crystal & case & functional & remark & C_Q(¹⁷O) [MHz] \\
\hline
amorphous Ga-Zn oxide (Ga:Zn = 5:1) & O atom (bonded to 2 Ga and 1 Zn; 3.45 Å from the defect) at an O vacancy (charge +2; the missing O was bonded to 3 Ga; nearest metals Ga at 1.5 Å, Ga at 2.0 Å, Ga at 2.8 Å, Ga at 3.0 Å and Ga at 3.4 Å) & HSE06 on r2SCAN geometries & such values missed their lab check; a learned potential made the glass & 5.30 \\